Compound & Space group & System & Method & Remark & Electronic DOS in a window of about ±0.4 eV centered on the Fermi energy [states/eV per atom] \\
\hline
MgAuP & P3m1 & neutral P vacancy (7-fold site), 24-atom cell & MN15-L & doubtful & 0.203 \\
Y8Si3Te3Se & R-3m & Se_{Si}⁰, 30-atom cell & optPBE-vdW & - & 0.430 \\
Pt-Cu compound PtCu3 & I4/mmm & - & HSE12s & - & 0.225 \\
zirconium sulfide (Zr3S) & Cmcm & - & HSEsol & - & 0.463 \\